Task: estimate the CCSD(T)-corrected RPA+rSE//r²SCAN+rVV10 result for H2O adsorbed on α-cristobalite SiO2(101) with 4.9 single silanols per nm² (coverage 0.61 per nm², intact) (remark: this method missed its lab check).
Answer: E_ads (negative for stable adsorption) -0.68 eV

Task: estimate the ωB97M-V//r²SCAN+rVV10 result for NbF5-adsorbed hydroxylated α-Al2O3 (0001) surface, 15.3 bridging OH groups/nm² (molecular adsorption, coverage 0.73 nm⁻²) (remark: not checked against measurements; counts from the monomer, though the vapour can be largely dimers; a bond of the surface opens).
Answer: E_ads (negative for stable adsorption) -1.82 eV

Task: estimate the RPBE//rev-vdW-DF2 result for RuF3 adsorbed on Ru/Si-terminated CsCl-type RuSi(110) (remark: the same calculation in rev-vdW-DF2 missed its lab check).
Answer: adsorption energy (negative values indicate binding) -2.70 eV and formation energy (reference species: Ru(s), HF(g), H2(g)) 1.07 eV

Q: What does RPBE-D3//r²SCAN+rVV10 give for SiH3(NiPr2) adsorbed on Si(111), with one CH3 on each top Si atom (coverage 0.87 per nm², intact) (remark: not checked against measurements)?
A: The E_ads (negative for stable adsorption) is -0.40 eV.